First-principles data

formula	space group	functional	result
La6FeGe2	P-62m	r2SCAN with spin–orbit coupling	Fe orbital moment for magnetization along [120] 0.040 μ_B
NaCrP₂Se₆	C2	r2SCAN with spin–orbit coupling	local orbital moment on Cr with [0.29 0 1] as the spin quantisation axis -0.007 μ_B; m_orb(Cr) for M ∥ b 0.006 μ_B
VMnRuGa	P4mm	r2SCAN with spin–orbit coupling	Ru orbital moment for magnetization along the a axis 0.022 μ_B; Ga orbital moment for magnetization along the a axis -0.001 μ_B
C₂H₇Cl₂MnNO₂	C2/c	r2SCAN with spin–orbit coupling	local orbital moment on Mn with [1 0 −0.69] as the spin quantisation axis 0.004 μ_B; Mn orbital moment for magnetization along [203] 0.003 μ_B
MnPt₂Zn	I4/mmm	r2SCAN with spin–orbit coupling	orbital moment per Mn atom (M ∥ c) 0.037 μ_B; Mn orbital moment for magnetization along the a axis 0.032 μ_B
VNi₃Pd₂	Cmmm	r2SCAN with spin–orbit coupling	m_orb(V) for M ∥ b -0.002 μ_B; orbital moment per V atom (M ∥ c) 0.003 μ_B
WCrNiIr	Pmmm	r2SCAN with spin–orbit coupling	Ir orbital moment for magnetization along the a axis 0.001 μ_B
V2Ir3Pt3	P-6m2	r2SCAN with spin–orbit coupling	orbital moment per Ir atom (M ∥ c) 0.019 μ_B; Ir orbital moment for magnetization along the a axis 0.016 μ_B
LaMn₂Ir₃	P6/mmm	r2SCAN with spin–orbit coupling	orbital moment per La atom (M ∥ c) -0.035 μ_B
RhPd₆Pt	P4/mmm	r2SCAN with spin–orbit coupling	orbital moment per Rh atom (M ∥ c) 0.123 μ_B; orbital moment per Pt atom (M ∥ c) 0.126 μ_B; Rh orbital moment for magnetization along the a axis 0.111 μ_B; Pt orbital moment for magnetization along the a axis 0.127 μ_B
Cr(NH₃)₂F₃	C2/m	r2SCAN with spin–orbit coupling	local orbital moment on Cr with [0.88 0.16 1] as the spin quantisation axis -0.026 μ_B; local orbital moment on Cr with [−0.17 −0.09 1] as the spin quantisation axis -0.025 μ_B
La₂Co₅Ga₄	Fmmm	r2SCAN with spin–orbit coupling	La orbital moment for magnetization along the a axis -0.019 μ_B
Fe₄NiPd₂Pt₂	C2/m	r2SCAN with spin–orbit coupling	Ni orbital moment for magnetization along [203] 0.053 μ_B; Pd orbital moment for magnetization along [203] 0.029 μ_B; m_orb(Ni) for M ∥ b 0.048 μ_B; m_orb(Pd) for M ∥ b 0.023 μ_B; m_orb(Pt) for M ∥ b 0.111 μ_B
Ti₂MnNi₂Al₅	P4/mbm	r2SCAN with spin–orbit coupling	orbital moment per Mn atom (M ∥ c) 0.021 μ_B; Mn orbital moment for magnetization along the a axis 0.016 μ_B
CaFeCuC	P4/nmm	r2SCAN with spin–orbit coupling	Fe orbital moment for magnetization along the a axis 0.033 μ_B
CrMn₄Ga	C2/m	r2SCAN with spin–orbit coupling	local orbital moment on Cr with [−0.02 0 1] as the spin quantisation axis -0.018 μ_B; m_orb(Cr) for M ∥ b -0.017 μ_B